r2SCAN run on orthorhombic Ca2Co2CuO5 in Amm2 (remark: doubtful) finished: density of states within about 0.2 eV of the Fermi level = 0.241 states/eV per atom, spin polarisation near the Fermi level = -48.58 %
HSE06+D3(BJ) run on C4H2N10O7 in Pc, at 1.5 GPa (remark: doubtful: the cell isn't fully relaxed) finished: theoretical band gap = 3.45 eV
PBEsol+D3 run on orthorhombic dichlorodifluoromethane in Fdd2, 3 GPa finished: mean electron effective mass = 2.56 m_e
HSE06 run on Na2Hg2GeSn in P-6m2 finished: volume = 24.0 Å³/atom
PBEsol run on Pt2AuTe6 in P-31m finished: elastic constant C33 = 81.80 GPa, elastic constant C44 = 41.40 GPa, Poisson's ratio (Hill average) = 0.283, longitudinal speed of sound in a polycrystal = 3.445 km/s, transverse speed of sound in a polycrystal = 1.895 km/s, elastic Debye temperature = 216.2 K
PBEsol run on L12 Cu3Ag finished: elastic constant C44 = 77.33 GPa, Poisson's ratio (Hill average) = 0.347, longitudinal speed of sound in a polycrystal = 4.744 km/s, transverse speed of sound in a polycrystal = 2.293 km/s, elastic Debye temperature = 328.7 K
PBEsol run on cubic PdPt3In4 in Im-3m finished: density of states within about 0.2 eV of the Fermi level = 0.348 states/eV per atom
r²SCAN+rVV10 run on Ca2Au3Ga in R-3m finished: volume = 20.3 Å³/atom